Computed values

## Se_i (intralayer) in free-standing monolayer 2H-WSe<sub>2</sub>
r²SCAN+rVV10 results
remark: the same atoms are lower as another defect; not checked against measurements
formation energy in the neutral charge state (μ_Se from bulk Se): 6.11 eV
neutral-state formation energy at the W-rich chemical potential limit: 6.93 eV
neutral-state formation energy at the Se-rich chemical potential limit: 6.11 eV

## Si0.5Ge0.5(100)-(2×1), with one H on each dimer atom, N atom (bonded to 3 C; one of 2 alike) of intact adsorbed 1,3-dimethylimidazol-2-ylidene, coverage 0.82 per nm²
r²SCAN ΔSCF on r²SCAN+rVV10 geometries results
remark: not checked against measurements; one random arrangement of the alloy; at best metastable, as a reacted form is lower; a bond of the surface opens; less sure, as electrons probably drifted into a level that the hole pulls down
core-level N 1s binding-energy shift (relative to N bonded to 3 C in gaseous IMe): 0.72 eV
final-state (screening) part of the N 1s shift (relative to N bonded to 3 C in gaseous IMe): -2.03 eV

## a single Cu adatom on two layers of pseudomorphic Al on Ru(0001)
r²SCAN+rVV10 results
remark: the added element's arrangement is assumed
d<sub>TS</sub>(ad–Al), shortest, lowest-barrier hop: 2.34 angstrom
height above the topmost atom of the clean surface at the saddle point of the lowest-barrier hop: 1.67 angstrom
adatom local spin magnetic moment, magnitude, by Hirshfeld analysis at the saddle of the minimum-barrier hop: 0.00 Bohr magnetons

## GeSi3 in P-4m2, Pd on Si's site, an ordered alloy, on the 1c site with 4 Si neighbours at a mean 2.36 Å, with the pure elements as reservoirs
HSE results
remark: a hybrid suits this metal reservoir poorly; not checked against measurements
E<sub>form</sub> (E<sub>F</sub> at midgap): 1.10 eV
lowest-formation-energy charge state at midgap: 0.00 e
formation energy in the +1 charge state with the Fermi level at the valence band maximum: 0.89 eV
formation energy in the 0 charge state with the Fermi level at the valence band maximum: 1.10 eV
formation energy in the -1 charge state with the Fermi level at the valence band maximum: 1.76 eV

## pentatitanium trisilicide in P6<sub>3</sub>/mcm, neutral missing silicon atom, Δμ_Si = 0 relative to the pure element
RPBE on rescaled r²SCAN geometries results
remark: not checked against measurements
formation energy: 3.7 eV

## zinc-blende boron nitride, fluorine interstitial, [defect] = 1×10²⁰ cm⁻³, q = +1, ignoring scattering from mobile carriers
r²SCAN + T-matrix and Boltzmann transport results
remark: this method missed its lab check on dopants that give free carriers; the defect's scattering is probably a little low
relative decrease in lattice thermal conductivity κ<sub>L</sub> at 300 K: 45 %
added lattice thermal resistivity Δ(1/κ<sub>L</sub>) at 300 K: 1.0 m K/kW

## O interstitial in amorphous In-Ga-Zn-O (In:Ga:Zn = 1:1:4), averaged over sites
HSE06 (relaxed in HSE06) results
remark: a learned potential made the glass; not checked against measurements, and a related check on crystals missed
effective correlation energy U: -0.71 eV

## V_O + NH complex near the a-HfO<sub>2</sub>/a-InGa<sub>3</sub>Zn<sub>2</sub>O<sub>8</sub> interface, 0.7 Å deep in a-InGa<sub>3</sub>Zn<sub>2</sub>O<sub>8</sub>, measured from interface 1
r²SCAN results
remark: one site in one model; a nearby site is lower; a lower state of another sort isn't counted; a lower structure may be missing; includes a wider rearrangement of the stack; not checked against measurements
E<sub>b</sub> (positive if bound) relative to an isolated NH radical at fixed charge +2: 2.16 eV

## WZ Al<sub>0.67</sub>Sc<sub>0.33</sub>N(0001) between (0001)-oriented rhenium plates with no voltage across them, 8 cation layers thick, ordered alloy with zigzag minority-cation chains, hcp Re strained to match the film, single domain, abrupt interfaces
LDA on r²SCAN+rVV10 geometries results
remark: not checked against measurements
out-of-plane electric field E<sub>film</sub> (negative if opposed to the polarization P): 0.6 MV/cm

## H interstitial in amorphous In-Ga-O (In:Ga = 1:2), simulation cell of 180 atoms, sample ID 5, Fermi level at the conduction band bottom, energies vs. ½H<sub>2</sub>
HSE06 (relaxed in HSE06) results
remark: a learned potential made the glass; the activation energy is too high, to judge by measurements
E<sub>form</sub>,min + E<sub>mig</sub> (long-range), charge +1: 0.65 eV

## an adlayer of CH on Ni/Si-terminated NiSi(111), 1.16 nm² cell
RPBE//rev-vdW-DF2 results
remark: not checked against measurements; the surface itself rearranges; lies above a mixture of thinner and denser layers in rev-vdW-DF2
average formation energy per adsorbate at a coverage of 8.6 nm⁻², relative to gas-phase CH<sub>4</sub> and H<sub>2</sub>: 1.70 eV

## hydroxylated β-Ga2O3(010), with 5.8 terminal OH and 5.8 bridging OH per nm², reaction OH* + EtSH → SEt* + H2O (surface group's replacement), 1.37 nm² cell
transition-state theory on RPBE//r²SCAN+rVV10 results
remark: not checked against measurements; the products lie above the transition state
log10 of the reaction rate per free site in s⁻¹ from the gas at 1 Torr and 100 °C: -7.5
log10 of the reaction rate per free site in s⁻¹ from the gas at 1 Torr and 200 °C: -5.8
log10 of the reaction rate per free site in s⁻¹ from the gas at 1 Torr and 300 °C: -4.7
log10 of the reaction rate per free site in s⁻¹ from the gas at 1 Torr and 400 °C: -3.9